Calculated properties

Calculations on the (100) surface of Ag2GeS2Te (Imm2) (6.2 Å film) with SevenNet-0 (machine-learned potential) yield a surface energy of 0.2 J/m^2.